According to r2SCAN+rVV10, monoclinic Ba2ThPuS6 (P21/c) has a Ba 5p PDOS per atom integrated over occupied states of 6.0, a centre of gravity of the occupied Ba 5p states with respect to the top of the valence band of -12.03 eV, a Th 6d PDOS per atom integrated over occupied states of 2.3, a Th 5f PDOS per atom integrated over occupied states of 0.7, a centre of gravity of the occupied Th 5f states with respect to the top of the valence band of -1.23 eV and a Pu 6d PDOS per atom integrated over occupied states of 2.5.